Relaxed structures from a DFT study of interstitial O near the interface of HfO2 on Si(001)

They can include metastable forms and reference structures, such as a clean host or a free molecule. Learned potentials proposed many of the starting structures, and made any amorphous part.

A periodic cell (H8Hf78O181Si208, charge -1, net moment 1 μB), relaxed in HSE06:
475
Lattice="10.8885 10.8885 0 -10.8885 10.8885 0 -0.3885 -0.5417 31.6355" pbc="T T T"
O 6.531 9.618 0.039
O 1.356 9.373 0.153
O 1.325 20.255 0.204
O 1.191 4.151 0.326
O 1.188 15.049 0.338
Si -3.237 8.402 0.388
Si 7.655 8.416 0.432
Si 0.164 10.478 0.371
Si -5.516 10.728 0.422
Si 0.154 21.38 0.423
Si 5.432 10.776 0.504
Si 2.396 3.073 0.587
Si 2.41 13.981 0.566
Si -0.019 5.202 0.65
Si 2.415 8.25 0.696
Si -5.055 15.877 0.735
Si 5.846 15.855 0.748
Si -0.016 16.1 0.686
Si 2.389 19.127 0.721
Si -3.442 14.091 0.761
Si 7.461 14.077 0.797
Si 1.221 1.324 1.707
Si -1.553 9.496 1.694
Si 9.339 9.496 1.738
Si 1.227 12.21 1.663
Si -4.357 12.244 1.85
Si 3.975 4.12 1.942
Si -4.191 6.812 1.894
Si 6.692 6.813 1.91
Si -6.959 9.53 1.883
Si 3.944 9.54 1.883
Si 6.571 12.255 1.94
Si -1.59 14.939 1.945
Si -1.576 4.058 1.952
Si 1.144 6.773 1.958
Si 3.982 15 1.95
Si 1.142 17.655 2
Si -2.874 10.887 3.11
Si -0.163 13.503 3.142
Si -0.164 2.625 3.171
Si -5.608 8.142 3.228
Si 5.279 8.147 3.24
Si -0.258 8.17 3.203
Si -8.341 10.919 3.193
Si 2.544 10.923 3.176
Si 8.039 10.883 3.169
Si -0.257 19.057 3.236
Si -2.844 5.496 3.309
Si 2.583 5.465 3.276
Si -5.672 13.563 3.295
Si 5.219 13.573 3.328
Si 2.593 16.344 3.287
Si -2.847 16.379 3.312
Si 1.192 4.04 4.538
Si -4.226 9.534 4.522
Si 1.153 9.543 4.519
Si 6.662 9.529 4.545
Si -1.538 12.211 4.539
Si 1.186 14.918 4.526
Si 1.158 20.43 4.54
Si 3.905 6.829 4.629
Si -7.02 12.226 4.637
Si 3.859 12.221 4.64
Si 9.366 12.216 4.579
Si -4.267 14.969 4.582
Si 6.627 14.982 4.597
Si 3.91 17.717 4.629
Si -1.51 6.829 4.66
Si -1.516 17.709 4.673
Si -0.138 5.418 5.932
Si -2.912 8.192 5.946
Si 2.508 8.19 5.925
Si -5.603 10.861 5.919
Si -0.198 10.869 5.922
Si 5.28 10.86 5.927
Si 10.704 10.868 5.949
Si -2.89 13.592 5.909
Si 7.996 13.598 5.925
Si -0.137 16.296 5.93
Si 2.514 19.071 5.931
Si 2.518 2.717 5.963
Si 5.259 5.434 5.957
Si 7.975 8.184 5.963
Si 2.509 13.604 5.955
Si 5.26 16.33 5.963
Si 1.159 1.352 7.3
Si -1.528 4.073 7.274
Si 3.891 4.077 7.316
Si -4.268 6.822 7.289
Si 1.191 6.795 7.306
Si 6.618 6.811 7.296
Si -6.985 9.519 7.274
Si -1.552 9.529 7.31
Si 3.898 9.518 7.278
Si 9.339 9.522 7.323
Si -4.259 12.237 7.284
Si 1.146 12.243 7.282
Si 6.625 12.237 7.293
Si -1.53 14.955 7.268
Si 3.883 14.964 7.308
Si 1.191 17.674 7.305
Si -2.895 5.451 8.607
Si -5.646 8.155 8.646
Si -8.347 10.879 8.621
Si 2.534 10.894 8.608
Si -0.194 13.603 8.648
Si -2.887 16.331 8.612
Si -0.191 2.718 8.653
Si 2.541 5.44 8.688
Si 5.237 8.15 8.65
Si -0.198 8.152 8.653
Si -2.915 10.883 8.674
Si 7.973 10.88 8.68
Si -5.625 13.591 8.655
Si 5.25 13.594 8.651
Si 2.538 16.32 8.688
Si -0.194 19.028 8.661
Si -1.544 1.369 10.015
Si -4.258 4.103 9.956
Si 1.161 4.065 10.03
Si -6.972 6.791 10.027
Si -1.565 6.786 10.006
Si 3.912 6.795 10.041
Si -9.697 9.514 9.977
Si -4.307 9.516 10.016
Si 1.186 9.54 9.962
Si 6.582 9.509 10.02
Si -7.017 12.228 9.999
Si 3.863 12.233 10.003
Si -1.547 12.26 10.011
Si 1.157 14.946 10.032
Si -4.247 14.99 9.966
Si -1.553 17.659 10.021
Si -0.15 0 11.334
Si -2.909 2.771 11.325
Si -8.351 8.158 11.349
Si 2.529 8.198 11.332
Si -0.158 10.899 11.334
Si -2.892 13.659 11.337
Si 2.524 2.688 11.383
Si -5.604 5.414 11.368
Si -0.207 5.434 11.376
Si 5.285 5.405 11.375
Si -2.969 8.115 11.356
Si 7.923 8.102 11.358
Si -5.683 10.874 11.376
Si 5.204 10.876 11.374
Si 2.514 13.577 11.395
Si -0.194 16.306 11.405
Si -1.565 9.517 12.586
Si 9.335 9.5 12.583
Si -4.335 12.348 12.61
Si 6.566 12.329 12.62
Si 3.916 4.035 12.712
Si 1.187 6.826 12.657
Si 3.924 14.929 12.706
Si 1.229 17.656 12.709
Si 1.176 1.335 12.779
Si -1.575 4.087 12.758
Si 6.598 6.744 12.801
Si -4.289 6.755 12.795
Si -7.04 9.498 12.762
Si 3.849 9.513 12.769
Si 1.155 12.231 12.795
Si -1.56 14.965 12.797
Si 7.966 10.94 13.809
Si -2.937 10.97 13.8
Si -0.213 19.028 13.936
Si 2.589 5.478 13.978
Si -0.243 8.163 13.95
Si -0.183 2.749 14.106
Si -5.712 8.109 14.125
Si 5.174 8.103 14.116
Si -5.632 13.592 14.14
Si 5.256 13.602 14.122
Si 2.637 16.301 14.082
Si -2.922 5.401 14.197
Si -8.362 10.856 14.181
Si 2.509 10.875 14.184
Si -0.175 13.625 14.178
Si -2.937 16.266 14.216
Si -4.266 9.63 15.098
Si 6.643 9.593 15.138
Si -1.656 1.333 15.288
Si 1.222 4.196 15.346
Si -1.734 12.256 15.324
Si -1.497 6.825 15.42
Si -9.784 9.409 15.397
Si 1.075 9.437 15.41
Si -1.434 17.651 15.39
Si -6.952 12.195 15.534
Si 3.947 12.207 15.537
Si 1.299 14.982 15.498
Si -4.312 4.048 15.595
Si -6.983 6.731 15.619
Si 3.834 6.737 15.555
Si -4.372 14.959 15.63
Si 8.089 8.337 16.402
Si -2.88 8.413 16.448
Si -0.606 10.636 16.522
Si 10.309 10.578 16.523
Si 1.928 7.626 16.63
Si 1.982 18.521 16.649
Si 2.736 3.011 16.684
Si 0.269 5.878 16.69
Si 5.531 10.892 16.734
Si 0.343 16.763 16.687
Si -3.294 13.243 16.831
Si 7.667 13.195 16.759
Si 2.914 13.863 16.882
Si 4.96 5.225 17.076
O 9.14 9.483 17.146
Si 5.132 16.125 17.113
O -1.77 9.542 17.175
O 6.985 7.64 17.317
O 6.609 12.023 17.291
O 3.841 4.025 17.429
O -3.95 7.726 17.409
O -4.344 12.095 17.406
Si -5.839 11.425 17.518
O 4.025 14.926 17.561
O 1.782 2.319 17.77
O -0.286 0.311 18.008
H -2.531 2.844 17.954
H 2.203 8.028 18.026
O 4.979 9.953 17.975
O -0.268 11.301 17.993
H -2.508 13.777 17.968
H 2.217 18.946 18.047
O -0.057 5.347 18.181
O -5.775 9.902 18.183
O 0.034 16.27 18.192
O 2.397 13.19 18.283
O -5.185 5.792 18.549
O 5.479 5.891 18.465
O -6.778 12.072 18.707
Hf 6.008 7.926 19.046
Hf -4.957 8.041 19.133
Hf 1.053 1.388 19.331
Hf -1.604 10.19 19.265
Hf 9.26 10.186 19.282
O 7.768 8.913 19.41
Hf 1.052 12.216 19.447
O -3.154 8.999 19.5
O 1.741 10.233 19.474
O 3.953 7.908 19.618
O -9.106 10.296 19.593
O -6.995 7.94 19.697
Hf 3.736 9.96 19.721
O -4.792 14.224 19.733
O -0.326 2.77 19.765
O -2.316 6.098 19.765
O 8.124 11.754 19.845
O -0.269 13.657 19.775
O -2.213 16.995 19.837
Hf -0.75 4.768 19.948
O -2.716 11.741 19.932
Hf -0.696 15.703 19.939
Hf -7.134 10.276 19.954
O 5.979 13.883 19.985
O -0.64 8.646 20.053
O 4.325 11.934 20.069
Hf 3.953 14.062 20.179
O -0.683 19.599 20.21
Hf -6.639 13.938 20.329
Hf -4.043 4.917 20.425
O 2.831 4.513 20.477
O 2.498 15.452 20.458
O -2.373 3.731 20.607
O 5.539 9.725 20.647
Hf -3.925 15.822 20.609
O 6.6 7.067 20.749
Hf 6.308 11.78 20.746
O -8.633 12.989 20.735
O -2.259 14.649 20.74
O -0.356 0.329 20.773
O -5.374 9.499 20.841
O -0.32 11.171 20.786
O -4.299 7.154 20.9
O -6.185 11.884 21.042
O 2.12 12.879 21.032
O 4.836 15.926 21.033
Hf -2.297 7.69 21.086
Hf 3.272 17.447 21.095
Hf 3.511 6.507 21.157
Hf -4.252 11.234 21.161
Hf -2.379 18.717 21.158
Hf -1.607 1.97 21.348
O 5.031 5.014 21.327
O 0.565 5.086 21.413
Hf 0.903 9.396 21.355
Hf -1.597 12.888 21.369
O 1.654 7.511 21.498
Hf -10.021 9.564 21.5
O 0.392 16.093 21.545
O 1.521 18.504 21.59
O 2.832 10.115 21.671
O -8.026 10.244 21.825
O -2.919 9.812 21.924
O 7.725 9.859 21.87
O 7.359 12.818 22.12
Hf 1.865 3.62 22.183
O -3.509 12.762 22.221
O 4.041 13.789 22.23
O -1.603 6.055 22.282
O 4.499 7.689 22.33
Hf 1.696 14.632 22.299
O -3.944 4.897 22.444
O -6.794 13.78 22.441
O -1.75 17.12 22.407
O -0.103 2.715 22.509
O -6.56 7.466 22.458
O -0.627 8.349 22.453
O 5.347 11.361 22.647
O -0.185 13.642 22.607
Hf 3.349 11.785 22.652
O -3.84 15.616 22.689
O -0.817 19.441 22.653
Hf -5.033 8.584 22.764
Hf 5.813 9.077 22.753
Hf 0.314 6.517 22.89
O 3.016 16.219 22.925
O 3.125 5.388 22.957
Hf -7.169 11.669 23.041
Hf 0.162 17.575 22.994
O -5.075 10.829 23.159
Hf 5.067 15.411 23.211
O -3.138 7.863 23.251
O 7.485 7.94 23.267
O 9.183 11.707 23.423
O -8.812 12.766 23.435
Hf -5.742 15.302 23.385
O -10.203 10.288 23.492
O 0.521 10.25 23.471
O -1.687 11.654 23.458
Hf -1.689 9.631 23.553
O 2.024 12.948 23.627
Hf 8.734 9.741 23.69
O 0.966 4.899 24.038
Hf -2.936 5.889 23.968
Hf 6.887 12.352 24.044
Hf 0.26 1.362 24.07
O 0.866 15.854 24.078
Hf -2.988 16.897 24.057
Hf 0.193 12.344 24.202
O 1.67 7.625 24.295
Hf -3.689 12.296 24.261
O 6.089 14.116 24.312
O -5.062 6.018 24.417
O -7.591 10.104 24.37
O 6.765 10.331 24.396
O 3.26 10.58 24.373
O 1.591 18.488 24.351
O 5.779 5.957 24.568
O -4.757 13.875 24.644
O -0.884 6.565 24.735
O 5.024 8.582 24.738
O -5.462 8.637 24.758
O -0.937 17.538 24.845
Hf 2.681 5.933 24.929
Hf 2.634 16.814 24.934
O 3.745 4.171 25.125
O 3.741 15.08 25.085
O -2.254 4.315 25.163
Hf 1.644 9.508 25.204
O -6.627 12.174 25.194
Hf -9.29 9.465 25.263
O -2.289 15.351 25.285
O 0.341 2.781 25.497
O -2.036 9.498 25.483
O 5.13 12.221 25.52
O 0.331 13.751 25.588
Hf -0.297 4.713 25.721
O 8.932 9.592 25.684
O -4.295 11.027 25.703
Hf 4.791 10.271 25.816
O -10.008 11.28 25.84
O 0.862 11.298 25.843
O 8.015 12.359 25.783
O -2.39 12.579 25.787
Hf -0.326 15.687 25.815
O -3.157 6.859 25.852
Hf -6.16 10.243 25.852
O -3.222 17.923 25.893
Hf 5.699 7.268 26.126
Hf -5.107 7.17 26.152
O -7.16 6.827 26.404
Hf -6.524 13.738 26.4
Hf 4.401 13.833 26.438
O 1.46 5.58 26.515
O 3.682 6.807 26.483
Hf -1.436 7.687 26.499
O 0.363 8.686 26.645
O 1.478 16.534 26.568
Hf -1.467 18.644 26.596
O 3.096 9.463 26.716
Hf -3.038 3.247 26.84
O -7.839 9.415 26.833
O 0.357 19.549 26.792
O -4.904 4.134 26.884
Hf -3.045 14.218 26.885
O 6.221 9.212 27.029
O -4.965 15.002 26.958
O -4.759 8.981 27.152
Hf -2.926 10.715 27.191
O -1.043 3.343 27.314
Hf 8.042 10.745 27.293
Hf 0.538 1.785 27.354
O 2.528 2.692 27.387
Hf 0.486 12.701 27.407
O 2.545 13.574 27.372
O -1.038 14.322 27.407
O -0.924 5.943 27.46
O -0.934 16.898 27.543
O -1.027 0.461 27.848
O -1.043 11.341 27.822
O 4.496 11.22 27.905
O -6.386 11.254 27.863
O -3.8 12.572 27.914
O 7.142 12.577 28.024
Hf 2.322 6.593 28.085
O 6.093 6.742 28.145
O -1.957 8.869 28.075
Hf 2.428 17.582 28.111
O -4.729 6.638 28.166
O 8.898 8.891 28.219
Hf -0.1 9.707 28.642
O -9.437 11.085 28.597
O 1.438 11.083 28.581
O 3.739 16.166 28.647
O -2.998 4.274 28.725
O 3.68 5.271 28.713
Hf 3.106 9.892 28.681
Hf -0.053 20.589 28.721
Hf -7.757 9.915 28.777
O 4.766 13.817 28.772
O -3.039 15.233 28.755
Hf -4.983 4.804 28.901
O 1.659 8.411 28.898
O -6.145 13.804 28.866
Hf -5.035 15.754 28.885
Hf -0.768 4.579 29
O -9.234 8.457 29.032
O 0.55 2.945 29.105
O -3.942 10.4 29.104
O 0.583 13.879 29.129
Hf -0.718 15.548 29.053
Hf 2.527 3.592 29.202
O 1.213 5.327 29.187
Hf -4.584 8.436 29.175
Hf 6.4 8.489 29.193
O 6.971 10.438 29.168
Hf -5.213 12.023 29.226
Hf 2.548 14.524 29.167
O 1.279 16.283 29.189
O -6.567 8.367 29.266
O 4.441 8.573 29.338
Hf 5.653 12.012 29.264
O -3.379 7.384 30.505
O 7.502 7.404 30.542
O -0.69 10.186 30.486
O 10.203 10.232 30.542
O -6.401 10.846 30.615
O -5.491 4.812 30.815
O 4.589 11.008 30.763
O -8.128 13.297 30.797
O 2.79 13.372 30.778
O -5.509 15.762 30.818
O -1.095 5.086 30.896
H -3.603 13.209 30.922
O -1.077 16.036 30.942
H 7.28 13.179 30.962
H 2.679 7.023 31.184
H 2.645 17.898 31.208
O -4.794 9.03 31.61

A periodic cell (H8Hf78O181Si208, charge -2), relaxed in HSE06:
475
Lattice="10.8885 10.8885 0 -10.8885 10.8885 0 -0.3885 -0.5417 31.6355" pbc="T T T"
O 6.572 9.642 0.083
O -4.245 9.708 0.088
O 1.404 9.409 0.178
O 1.396 20.275 0.164
O 1.215 4.164 0.348
O 1.219 15.064 0.311
Si 7.683 8.426 0.447
Si -3.183 8.454 0.415
Si 0.19 10.489 0.391
Si 0.204 21.378 0.397
Si -5.359 10.854 0.506
Si 2.426 3.087 0.585
Si 5.498 10.814 0.566
Si 2.412 13.968 0.565
Si 0.001 16.109 0.639
Si 0 5.21 0.671
Si 2.456 8.276 0.711
Si 5.879 15.868 0.737
Si 2.471 19.164 0.7
Si -3.379 14.11 0.808
Si 7.504 14.095 0.81
Si -5.014 15.871 0.764
Si 1.253 1.331 1.697
Si -1.495 9.502 1.74
Si 9.389 9.503 1.732
Si 1.238 12.224 1.69
Si -4.16 6.835 1.883
Si 6.721 6.825 1.926
Si -6.883 9.587 1.857
Si 3.983 9.563 1.906
Si 4.012 14.998 1.927
Si 1.186 17.677 1.944
Si -1.547 4.073 1.984
Si 4.012 4.116 1.956
Si 1.181 6.789 1.963
Si -4.257 12.301 1.977
Si 6.634 12.283 1.988
Si -1.539 14.977 1.97
Si -0.127 2.629 3.178
Si -5.573 8.17 3.219
Si -0.208 8.176 3.234
Si -8.297 10.933 3.184
Si -2.799 10.897 3.174
Si 2.57 10.939 3.193
Si 8.096 10.889 3.185
Si -0.132 13.528 3.17
Si -0.205 19.061 3.221
Si -2.824 5.521 3.318
Si 2.619 5.473 3.279
Si 5.311 8.161 3.257
Si 5.245 13.595 3.339
Si -2.81 16.404 3.332
Si 2.62 16.357 3.256
Si -5.634 13.598 3.351
Si 1.225 4.049 4.544
Si -4.19 9.542 4.539
Si 1.191 9.557 4.545
Si 1.226 14.942 4.53
Si 1.2 20.441 4.532
Si -4.239 4.116 4.607
Si -6.95 6.843 4.609
Si 3.936 6.838 4.64
Si 6.701 9.541 4.556
Si -1.484 12.231 4.585
Si 9.41 12.224 4.594
Si -4.229 15.003 4.618
Si -1.483 6.841 4.676
Si -6.993 12.237 4.652
Si 3.887 12.241 4.651
Si -1.472 17.733 4.678
Si -2.866 2.72 5.925
Si -0.112 5.423 5.939
Si -8.343 8.19 5.928
Si 2.542 8.198 5.94
Si -5.575 10.868 5.93
Si 5.31 10.874 5.931
Si -2.861 13.607 5.933
Si -0.104 16.311 5.937
Si -0.143 -0.017 5.955
Si 2.546 2.727 5.975
Si -5.609 5.463 5.967
Si 5.29 5.457 5.982
Si -2.884 8.202 5.965
Si 8.013 8.198 5.973
Si -0.153 10.883 5.956
Si 2.538 13.626 5.967
Si 1.189 1.36 7.311
Si -1.505 4.081 7.279
Si 3.919 4.087 7.328
Si -4.247 6.833 7.301
Si 1.214 6.803 7.313
Si 6.653 6.83 7.313
Si -6.959 9.524 7.28
Si -1.525 9.543 7.327
Si 3.929 9.532 7.287
Si 9.374 9.534 7.333
Si -4.235 12.246 7.298
Si 6.652 12.249 7.297
Si 1.181 12.265 7.306
Si -1.498 14.972 7.281
Si 3.909 14.983 7.32
Si 1.221 17.688 7.311
Si -2.875 5.456 8.613
Si -8.321 10.884 8.631
Si 2.565 10.908 8.62
Si -2.859 16.34 8.627
Si -0.171 2.723 8.657
Si 2.563 5.447 8.694
Si -5.628 8.163 8.66
Si -0.174 8.16 8.662
Si 5.266 8.164 8.66
Si -2.895 10.892 8.69
Si 7.998 10.889 8.683
Si -5.603 13.597 8.668
Si -0.175 13.616 8.668
Si 5.276 13.605 8.657
Si 2.559 16.334 8.701
Si -0.166 19.035 8.672
Si -1.524 1.375 10.018
Si -4.238 4.111 9.965
Si 1.18 4.072 10.031
Si -6.954 6.802 10.045
Si -1.545 6.792 10.011
Si 3.934 6.808 10.042
Si -9.671 9.52 9.989
Si -4.291 9.525 10.029
Si 6.609 9.517 10.029
Si 1.204 9.557 9.966
Si -6.996 12.233 10.012
Si 3.895 12.241 10.013
Si -1.538 12.275 10.031
Si -4.223 14.996 9.977
Si 1.177 14.959 10.047
Si -1.527 17.667 10.035
Si -0.134 0.005 11.336
Si -2.89 2.773 11.327
Si 2.55 8.214 11.328
Si -0.149 10.906 11.342
Si 2.537 2.696 11.387
Si -5.589 5.417 11.379
Si -0.186 5.441 11.377
Si 5.304 5.416 11.374
Si -2.955 8.115 11.36
Si 7.944 8.107 11.368
Si -8.332 8.168 11.373
Si -5.671 10.877 11.394
Si 5.229 10.877 11.384
Si 2.539 13.585 11.398
Si -2.893 13.661 11.369
Si -0.178 16.311 11.425
Si 1.202 6.849 12.647
Si -1.568 9.531 12.59
Si 9.356 9.505 12.588
Si 6.59 12.329 12.623
Si -4.349 12.354 12.65
Si 3.924 4.057 12.704
Si 3.938 14.931 12.72
Si 1.245 17.662 12.728
Si 1.185 1.34 12.78
Si -1.554 4.087 12.753
Si 6.615 6.745 12.808
Si -4.279 6.755 12.804
Si -7.022 9.506 12.792
Si 3.872 9.51 12.777
Si 1.179 12.235 12.789
Si -1.553 14.971 12.817
Si 7.995 10.948 13.815
Si -2.949 10.957 13.821
Si -0.24 8.171 13.941
Si 2.61 5.513 13.963
Si -0.205 19.031 13.95
Si -0.161 2.763 14.107
Si -5.692 8.098 14.146
Si 5.197 8.098 14.131
Si 5.269 13.586 14.122
Si 2.65 16.302 14.101
Si -2.909 5.387 14.187
Si -8.357 10.877 14.193
Si 2.526 10.874 14.179
Si -5.684 13.601 14.163
Si -0.147 13.626 14.172
Si -2.941 16.265 14.239
Si 6.672 9.594 15.134
Si -4.281 9.637 15.172
Si -1.626 1.343 15.293
Si 1.261 4.219 15.315
Si -1.695 12.245 15.3
Si -1.48 6.807 15.403
Si -9.771 9.412 15.403
Si 1.087 9.438 15.397
Si -1.43 17.655 15.403
Si 3.961 12.191 15.541
Si 1.307 14.981 15.511
Si -4.294 4.023 15.583
Si -6.965 6.716 15.649
Si 3.859 6.726 15.579
Si -7.019 12.238 15.609
Si -4.387 14.94 15.644
Si -2.86 8.37 16.441
Si 8.109 8.352 16.422
Si -0.601 10.614 16.519
Si 10.344 10.606 16.542
Si 1.941 7.631 16.616
Si 0.289 5.882 16.665
Si 5.547 10.868 16.734
Si 0.33 16.75 16.71
Si 1.98 18.51 16.653
Si 2.651 3.04 16.771
Si -5.403 10.929 16.782
Si -3.257 13.221 16.791
Si 7.682 13.178 16.762
Si 2.914 13.84 16.881
Si 4.955 5.184 17.127
Si 5.162 16.07 17.116
O -1.743 9.494 17.172
O 9.171 9.503 17.153
O 6.996 7.661 17.33
O -4.276 12.021 17.308
O 6.626 12.002 17.284
O -3.97 7.72 17.387
O 3.795 4.028 17.527
O 4.039 14.888 17.555
O 1.427 2.596 17.704
O 4.995 9.895 17.948
O -0.261 0.362 18.017
H -2.528 2.834 17.961
H 2.183 8.05 18.014
O -5.889 9.972 18.045
O -0.287 11.286 17.986
H -2.52 13.74 17.966
H 2.186 18.961 18.044
O -0.067 5.397 18.164
O -0.028 16.259 18.204
O 2.36 13.159 18.256
O -5.084 5.689 18.534
O 5.538 5.864 18.489
O -7.634 12.228 18.881
Hf 5.98 7.975 19.039
Hf -5.007 7.974 19.115
Hf 1.184 1.398 19.31
Hf -1.61 10.153 19.268
Hf 9.285 10.207 19.277
O 7.744 8.96 19.412
Hf 1.005 12.229 19.441
O -6.995 7.642 19.518
O -3.185 9 19.477
O -9.229 10.192 19.525
O 1.687 10.246 19.513
O 3.9 7.877 19.606
Hf 3.691 9.957 19.702
Hf -7.236 10.37 19.69
O -4.956 14.204 19.678
O -0.319 13.667 19.789
O -2.322 16.995 19.803
O -0.19 2.805 19.904
Hf -0.728 4.77 19.923
O -2.319 6.103 19.854
O -2.747 11.695 19.917
O 8.126 11.748 19.85
Hf -0.812 15.693 19.939
O 4.367 11.9 19.953
O 6.005 13.841 20.012
O -0.726 8.656 20.231
Hf -6.8 13.857 20.237
Hf 3.978 13.98 20.204
O -0.74 19.568 20.211
Hf -4.05 4.871 20.426
O 2.476 15.354 20.427
O 2.633 4.381 20.511
Hf -4.072 15.835 20.486
O -2.35 3.711 20.579
O -5.518 9.476 20.617
O 5.5 9.679 20.618
O 6.538 7.108 20.748
O -2.397 14.613 20.677
O -0.366 0.319 20.757
O -0.37 11.195 20.752
Hf 6.311 11.706 20.767
O -6.23 11.87 20.766
O -4.367 7.154 20.884
Hf -4.364 11.196 21.037
O 2.097 12.795 21.043
O 4.816 15.856 21.017
Hf 3.2 17.343 20.991
Hf -2.399 7.721 21.143
O -8.725 12.796 21.12
Hf -2.451 18.722 21.133
O 4.891 5.092 21.245
Hf 3.409 6.546 21.176
Hf -1.594 1.953 21.346
Hf -10.026 9.531 21.422
Hf -1.676 12.858 21.359
O 0.428 5.19 21.485
Hf 0.881 9.5 21.453
O 0.346 16.081 21.494
O 1.473 18.455 21.531
O 1.538 7.577 21.594
O -7.997 10.108 21.646
O 2.93 10.051 21.623
O -3.266 9.718 21.93
O 7.615 9.902 21.893
O 7.364 12.777 22.14
Hf 1.701 3.662 22.234
O -3.597 12.677 22.217
O 4.059 13.687 22.227
O 4.395 7.688 22.349
Hf 1.634 14.595 22.252
O -1.705 6.215 22.408
O -6.655 7.393 22.354
O -6.623 13.686 22.39
O -1.781 17.139 22.359
O -3.975 4.897 22.455
O -0.184 2.741 22.603
Hf -5.23 8.62 22.632
O 5.279 11.314 22.647
O -0.25 13.627 22.573
O -3.942 15.68 22.573
Hf -7.418 11.705 22.733
Hf 3.239 11.71 22.73
O -0.833 19.484 22.688
O -0.736 8.605 22.756
Hf 5.725 9.08 22.761
O 2.986 16.138 22.889
Hf 0.127 17.578 22.949
O 3.065 5.352 22.963
Hf 0.206 6.636 22.983
O -5.406 10.847 22.955
O 7.43 7.945 23.235
Hf 5.026 15.352 23.189
O -3.39 7.858 23.329
O 1.026 10.483 23.3
O -1.625 11.479 23.304
Hf -5.825 15.344 23.308
O -10.047 10.355 23.381
O 9.208 11.637 23.428
O 2.106 2.052 23.634
O 2.006 13.037 23.641
Hf -2.195 9.606 23.716
Hf 8.657 9.717 23.691
Hf -3.029 5.886 24.025
O 0.818 15.845 24.013
Hf -3.061 16.897 23.983
Hf 0.274 1.35 24.08
O 0.884 4.942 24.052
Hf 0.179 12.264 24.085
Hf 6.847 12.334 24.052
Hf -4.088 12.344 24.173
O 6.071 14.094 24.308
O 1.609 18.483 24.298
O 1.627 7.624 24.357
O 6.687 10.316 24.44
O -7.644 10.407 24.39
O -5.144 5.942 24.471
O 5.721 5.988 24.511
O 3.31 10.574 24.472
O -5.732 8.54 24.658
O -4.666 14.142 24.721
O -0.951 6.541 24.822
O 4.997 8.545 24.777
O -0.963 17.533 24.802
Hf 2.6 16.758 24.869
Hf 2.63 5.882 24.953
O 3.717 4.145 25.113
O -4.006 10.532 25.106
O 3.697 15.031 25.074
O -2.32 4.31 25.202
Hf -9.275 9.465 25.181
Hf 1.654 9.503 25.221
O -6.03 12.213 25.239
O -2.312 15.35 25.155
O 0.286 2.754 25.532
O 0.251 13.676 25.517
O -1.829 9.464 25.637
O 5.13 12.218 25.577
O -2.609 12.532 25.606
Hf -0.356 4.676 25.748
O 8.889 9.56 25.682
Hf -6.087 10.239 25.708
Hf -0.384 15.618 25.728
O -10.078 11.22 25.828
O 0.733 11.211 25.789
O 7.985 12.335 25.786
O -3.234 6.901 25.889
Hf 4.828 10.249 25.863
O -3.257 17.876 25.868
Hf -5.208 7.177 26.115
Hf 5.661 7.204 26.135
O -7.234 6.719 26.416
Hf -6.45 13.785 26.434
O 1.413 5.521 26.534
O 3.629 6.766 26.504
Hf 4.338 13.81 26.456
O 1.401 16.431 26.475
Hf -1.484 18.603 26.549
Hf -1.444 7.628 26.568
O -7.767 9.317 26.667
O 3.078 9.416 26.732
Hf -3.189 14.235 26.664
O 0.359 19.504 26.736
O 0.378 8.588 26.757
Hf -3.099 3.228 26.857
O 5.921 15.013 26.887
O -5.051 15.191 26.934
O -4.73 9.066 27.032
Hf -2.965 10.73 26.982
O 6.225 9.174 27.064
Hf 8.036 10.721 27.301
Hf 0.385 12.655 27.329
O -1.185 14.232 27.292
Hf 0.527 1.751 27.352
O 2.532 2.66 27.358
O -1.107 3.285 27.351
O 2.461 13.52 27.355
O -0.962 5.87 27.501
O -4.118 12.563 27.515
O -0.995 16.821 27.482
O -6.471 11.239 27.788
O -1.146 11.302 27.765
O -1.025 0.416 27.861
O 4.463 11.188 27.936
O 7.135 12.556 28.041
Hf 2.256 17.423 28.028
Hf 2.243 6.581 28.093
O -4.84 6.705 28.164
O 6.058 6.759 28.186
O -2.053 8.777 28.156
O 8.923 8.85 28.203
O -9.42 11.013 28.542
O 1.356 11.048 28.521
Hf -0.175 9.684 28.64
Hf -7.76 9.807 28.577
O -3.078 4.289 28.726
Hf 3.036 9.867 28.671
O -3.108 15.144 28.693
O 3.622 16.107 28.668
Hf -0.058 20.537 28.681
O 3.627 5.297 28.764
O -6.161 13.838 28.794
O 4.714 13.796 28.762
Hf -5.063 4.836 28.874
O -9.181 8.34 28.931
Hf -5.068 15.772 28.904
Hf -0.805 4.519 29.027
O 1.632 8.387 28.97
O -3.872 10.531 28.965
Hf -0.896 15.434 28.976
O 0.54 2.896 29.099
Hf -4.384 8.522 29.093
Hf -5.273 12.006 29.127
O 0.443 13.792 29.066
O 1.144 16.164 29.13
Hf 2.507 3.58 29.172
O 1.158 5.29 29.191
Hf 6.371 8.502 29.218
O 6.978 10.431 29.171
Hf 2.426 14.442 29.153
Hf 5.632 12.008 29.269
O -6.319 8.723 29.393
O 4.426 8.652 29.412
O -3.343 7.454 30.523
O -0.688 10.173 30.508
O 10.239 10.195 30.514
O 7.496 7.408 30.554
O 2.721 13.284 30.747
O -5.486 4.815 30.804
O -6.131 11.141 30.787
O -8.124 13.326 30.782
O -5.493 15.734 30.843
O -1.111 5.053 30.921
O 4.686 11.102 30.86
O -1.116 15.955 30.893
H -3.528 13.202 30.987
H 7.351 13.178 30.99
H 2.716 7.045 31.201
H 2.725 17.929 31.186
